Simulation summary

When Fe3MoAl2 [P3m1] is calculated with RPA@PBEsol (remark: doubtful: it includes the strain energy of another functional's geometry), the energy relative to the composition-weighted average of Fe<sub>2</sub>Al and Mo<sub>2</sub>Al in their P-3m1 forms is 100.0 meV per atom.